DFT results

formula	symmetry	system	functional	remark	result
orthorhombic SrZn2O3	Immm	cobalt at an interstitial site (Co_i)	r²SCAN, against HSE06's band edges	-	donor energy level below the bottom of the conduction band 0.38 eV; deepest defect level measured from the nearest band edge 0.59 eV
triclinic AgC6F5	P-1	boron at the carbon position (BC)	r²SCAN+rVV10, against HSE06's band edges	-	donor energy level below the bottom of the conduction band 3.91 eV; dopant acceptor level above the VBM 2.24 eV; deepest defect level measured from the nearest band edge 1.85 eV
orthorhombic Ge4TeSe3	Pmn2_1	tin at the tellurium position (SnTe)	r²SCAN+rVV10, against HSE06's band edges	-	donor energy level below the bottom of the conduction band 0.70 eV; acceptor energy level E_A measured from the top of the valence band 0.29 eV; deepest defect level measured from the nearest band edge 0.35 eV
TaTeCl9	C2/c	V on Te's site	r²SCAN+rVV10, against HSE06's band edges	-	donor energy level below the bottom of the conduction band 2.66 eV; acceptor energy level E_A measured from the top of the valence band 2.75 eV; deepest defect level measured from the nearest band edge 1.07 eV
gamma-Y2Si2O7	P21/c	interstitial Li	r²SCAN, against HSE06's band edges	-	donor energy level below the bottom of the conduction band 0.71 eV; deepest defect level measured from the nearest band edge 0.71 eV
orthorhombic Y3AlO6	Cmc2_1	gold at an interstitial site (Au_i)	r²SCAN, against HSE06's band edges	-	donor energy level below the bottom of the conduction band 2.46 eV; acceptor energy level E_A measured from the top of the valence band 3.61 eV; deepest defect level measured from the nearest band edge 2.46 eV
orthorhombic CaTiO3	-	gallium at the titanium position (GaTi)	r²SCAN, against HSE06's band edges	-	donor energy level below the bottom of the conduction band 3.26 eV; acceptor energy level E_A measured from the top of the valence band 0.67 eV; deepest defect level measured from the nearest band edge 0.67 eV
Al2Si2O7	C2/c	interstitial Mn	r²SCAN, against HSE06's band edges	-	donor energy level below the bottom of the conduction band 1.48 eV; acceptor energy level E_A measured from the top of the valence band 6.66 eV; deepest defect level measured from the nearest band edge 2.89 eV
CdI2-type NiO2	-	iron at the nickel position (FeNi)	r²SCAN+rVV10, against HSE06's band edges	-	donor energy level below the bottom of the conduction band 1.18 eV; acceptor energy level E_A measured from the top of the valence band 2.15 eV; deepest defect level measured from the nearest band edge 1.18 eV; defect emission peak energy 1.23 eV; defect capture barrier E_b (classical) 5.16 eV
Ag2Ga2Te3S	C2	Pd on Ga's site	r²SCAN+rVV10, against HSE06's band edges	-	donor energy level below the bottom of the conduction band 1.09 eV; acceptor energy level E_A measured from the top of the valence band 0.71 eV; deepest defect level measured from the nearest band edge 0.71 eV
orthorhombic Zn2TiO4	Imma	chlorine at the oxygen position (ClO)	r²SCAN, against HSE06's band edges	-	donor energy level below the bottom of the conduction band 0.43 eV; deepest defect level measured from the nearest band edge 0.43 eV
monoclinic Zn2HfO4	C2/m	copper at an interstitial site (Cu_i)	r²SCAN, against HSE06's band edges	-	donor energy level below the bottom of the conduction band 0.28 eV; deepest defect level measured from the nearest band edge 1.38 eV; acceptor energy level E_A measured from the top of the valence band 4.27 eV
monoclinic La2Ti2O7	-	palladium at the titanium position (PdTi)	r²SCAN, against HSE06's band edges	-	donor energy level below the bottom of the conduction band 3.49 eV; acceptor energy level E_A measured from the top of the valence band 2.65 eV; deepest defect level measured from the nearest band edge 1.84 eV
thortveitite-type Zn2V2O7	-	germanium at the vanadium position (Ge_V)	r²SCAN, against HSE06's band edges	-	donor energy level below the bottom of the conduction band 2.75 eV; acceptor energy level E_A measured from the top of the valence band 0.83 eV; deepest defect level measured from the nearest band edge 0.83 eV; defect emission peak energy 1.46 eV; defect capture barrier E_b (classical) 0.40 eV
cubic antiperovskite Sr3SbN	-	silver at an interstitial site (Ag_i)	a hydrogen-like model (on r²SCAN's band mass)	a hydrogen-like estimate	donor energy level below the bottom of the conduction band 0.01 eV; deepest defect level measured from the nearest band edge 0.01 eV
rhombohedral Bi2MgTe4	R-3m	tellurium vacancy (VTe)	r²SCAN+rVV10, against HSE06's band edges	-	donor energy level below the bottom of the conduction band 0.75 eV; acceptor energy level E_A measured from the top of the valence band 0.62 eV; deepest defect level measured from the nearest band edge 0.56 eV
CuHg2BSe4	I-4	interstitial Cl	a hydrogen-like model (on r²SCAN's band mass)	a hydrogen-like estimate	donor energy level below the bottom of the conduction band 0.00 eV; deepest defect level measured from the nearest band edge 0.00 eV
rhombohedral PtSi64	R-3m	zinc at an interstitial site (Zn_i)	r²SCAN, against HSE06's band edges	-	donor energy level below the bottom of the conduction band 0.16 eV; deepest defect level measured from the nearest band edge 0.16 eV
rhombohedral Zn3BeS4	R3m	chlorine at an interstitial site (Cl_i)	r²SCAN, against HSE06's band edges	-	donor energy level below the bottom of the conduction band 2.51 eV; acceptor energy level E_A measured from the top of the valence band 1.41 eV; deepest defect level measured from the nearest band edge 1.41 eV
α-quartz SiO2	P3221	interstitial F	r²SCAN, against HSE06's band edges	-	donor energy level below the bottom of the conduction band 6.51 eV; acceptor energy level E_A measured from the top of the valence band 2.15 eV; deepest defect level measured from the nearest band edge 2.15 eV
zinc-blende GeSi	-	scandium at the silicon position (ScSi)	r²SCAN, against HSE06's band edges	-	donor energy level below the bottom of the conduction band 0.91 eV; acceptor energy level E_A measured from the top of the valence band 0.73 eV; deepest defect level measured from the nearest band edge 0.36 eV
orthorhombic Mg5ZnN4	Pmmn	chlorine at an interstitial site (Cl_i)	r²SCAN, against HSE06's band edges	-	donor energy level below the bottom of the conduction band 0.75 eV; deepest defect level measured from the nearest band edge 0.75 eV
wurtzite ZnS	-	iron at an interstitial site (Fe_i)	r²SCAN, against HSE06's band edges	-	donor energy level below the bottom of the conduction band 0.33 eV; deepest defect level measured from the nearest band edge 1.11 eV
monoclinic TiS3	P2_1/m	sodium at an interstitial site (Na_i)	a hydrogen-like model (on r²SCAN+rVV10's band mass)	a hydrogen-like estimate	donor energy level below the bottom of the conduction band 0.09 eV; deepest defect level measured from the nearest band edge 0.09 eV
orthorhombic MgB7	Imma	nickel at the boron position (NiB)	r²SCAN, against HSE06's band edges	-	donor energy level below the bottom of the conduction band 0.88 eV; acceptor energy level E_A measured from the top of the valence band 1.63 eV; deepest defect level measured from the nearest band edge 0.88 eV
cubic Ca4Ta6O19	I23	molybdenum at the tantalum position (MoTa)	r²SCAN, against HSE06's band edges	-	donor energy level below the bottom of the conduction band 1.30 eV; acceptor energy level E_A measured from the top of the valence band 3.45 eV; deepest defect level measured from the nearest band edge 1.30 eV
Zn2SiO4	Pbca	Cu on Zn's site	r²SCAN, against HSE06's band edges	-	donor energy level below the bottom of the conduction band 3.57 eV; acceptor energy level E_A measured from the top of the valence band 3.38 eV; deepest defect level measured from the nearest band edge 1.27 eV
rhombohedral Zn2Ga2O5	R3m	magnesium at an interstitial site (Mg_i)	a hydrogen-like model (on r²SCAN's band mass)	a hydrogen-like estimate	donor energy level below the bottom of the conduction band 0.02 eV; deepest defect level measured from the nearest band edge 0.09 eV
brookite TiO2	Pbca	nitrogen at an interstitial site (N_i)	r²SCAN, against HSE06's band edges	-	donor energy level below the bottom of the conduction band 1.68 eV; acceptor energy level E_A measured from the top of the valence band 2.19 eV; deepest defect level measured from the nearest band edge 1.76 eV
tetragonal Sr4Bi2O	I4mm	yttrium at the strontium position (YSr)	a hydrogen-like model (on r²SCAN+rVV10's band mass)	a hydrogen-like estimate	donor energy level below the bottom of the conduction band 0.01 eV; deepest defect level measured from the nearest band edge 0.01 eV
β-PbO	-	silver at the lead position (AgPb)	r²SCAN+rVV10, against HSE06's band edges	-	donor energy level below the bottom of the conduction band 2.12 eV; acceptor energy level E_A measured from the top of the valence band 0.99 eV; deepest defect level measured from the nearest band edge 0.99 eV
orthorhombic Ga2Al4O8(O2)	Pnnm	nitrogen at the oxygen position (NO)	r²SCAN, against HSE06's band edges	-	donor energy level below the bottom of the conduction band 4.80 eV; acceptor energy level E_A measured from the top of the valence band 3.41 eV; deepest defect level measured from the nearest band edge 2.26 eV; defect emission peak energy 2.04 eV; defect capture barrier E_b (classical) 0.76 eV